Calculated properties

(101)-oriented α-cristobalite SiO2 with a single-silanol surface concentration of 4.9 × 10¹⁴ cm⁻², C atom (in C9H24N3Zr; bonded to 2 H, N and C; one of 3 alike) of the adsorbed product of the step O-H* + Zr(NEtMe)4 → O-Zr(NEtMe)3* + HNEtMe, at a coverage of 0.61/nm²
functional: r²SCAN ΔSCF on r²SCAN+rVV10 geometries
remark: not checked against measurements; the product may have lower forms
core-level C 1s binding-energy shift (relative to C bonded to 2 H, N and C in gaseous Zr(NEtMe)4): 0.06 eV
initial-state part of the C 1s shift (relative to C bonded to 2 H, N and C in gaseous Zr(NEtMe)4): 0.56 eV
final-state (screening) part of the C 1s shift (relative to C bonded to 2 H, N and C in gaseous Zr(NEtMe)4): -0.50 eV

adsorbate-free Mo (110) facet, C atom (in C4H10Ga; bonded to 3 H and C; C-C 1.53 Å) of reacted GaEt3 (split into C4H10Ga (on Mo) and C2H5 (on Mo)), at a coverage of 0.89/nm²
functional: r²SCAN ΔSCF on r²SCAN+rVV10 geometries
remark: not checked against measurements; other products may be lower; a charge-transfer final state, so the main line may lie higher
C 1s core-level shift vs. C bonded to 3 H and C in gaseous TEGa (adsorbate-free surface work function added): -1.01 eV
final-state (screening) part of the C 1s shift (relative to C bonded to 3 H and C in gaseous GaEt3, after adding the adsorbate-free surface's work function): -1.82 eV

adsorbate-free Ru (0001) facet, C atom (in C4CrO4; bonded to O and Cr, and to Ru of the surface) of reacted Cr(CO)6 (split into C4CrO4 (on Ru) and 2 × CO (on Ru)), at a coverage of 0.99/nm²
functional: r²SCAN ΔSCF on r²SCAN+rVV10 geometries
remark: not checked against measurements; other products may be lower
carbon 1s binding energy plus the work function of the adsorbate-free surface, relative to the 1s binding energy of carbon bonded to oxygen and chromium in Cr(CO)6 vapor: -3.47 eV
initial-state part of the C 1s shift (relative to C bonded to O and Cr in gaseous Cr(CO)6, after adding the adsorbate-free surface's work function): -0.17 eV
final-state (screening) part of the C 1s shift (relative to C bonded to O and Cr in gaseous Cr(CO)6, after adding the adsorbate-free surface's work function): -3.30 eV

hydroxyl-terminated α-Al2O3(0001) at a bridging OH coverage of 15.3 nm⁻², C atom (in C12H30HfN3; bonded to 3 H and C; one of 6 alike) of the adsorbed product of the step O-H* + Hf(NEt2)4 → O-Hf(NEt2)3* + HNEt2, at a coverage of 0.73/nm²
functional: HSE06 ΔSCF on r²SCAN+rVV10 geometries
remark: not checked against measurements; the product may have lower forms
core-level C 1s binding-energy shift (relative to C bonded to 3 H and C in gaseous Hf(NEt2)4): -1.30 eV

pristine p(2×2)-reconstructed Si(100) with buckled dimers, C atom (in C2H6Pt; bonded to 3 H and Pt; one of 2 alike) of reacted Pt(MeCp)Me3 (split into C8H13Pt (on Si) and CH3 (on Si)), at a coverage of 0.85/nm²
functional: r²SCAN ΔSCF on r²SCAN+rVV10 geometries
remark: not checked against measurements; other products may be lower
core-level C 1s binding-energy shift (relative to C bonded to 3 H and Pt in gaseous Pt(MeCp)Me3): -0.56 eV
initial-state part of the C 1s shift (relative to C bonded to 3 H and Pt in gaseous Pt(MeCp)Me3): 1.28 eV
final-state (screening) part of the C 1s shift (relative to C bonded to 3 H and Pt in gaseous Pt(MeCp)Me3): -1.84 eV

hydroxylated monoclinic HfO2(-111), with 2.3 terminal OH and 2.3 bridging OH per nm², C atom (bonded to 3 H and S) of intact adsorbed MeSO3H, coverage 0.76 per nm²
functional: r²SCAN ΔSCF on r²SCAN+rVV10 geometries
remark: not checked against measurements; at best metastable, as a reacted form is lower
C 1s binding energy shift with respect to C bound to 3 H and one S in gaseous methanesulfonic acid: 0.10 eV
initial-state part of the C 1s shift (relative to C bonded to 3 H and S in gaseous MeSO3H): 1.09 eV
final-state (screening) part of the C 1s shift (relative to C bonded to 3 H and S in gaseous MeSO3H): -0.99 eV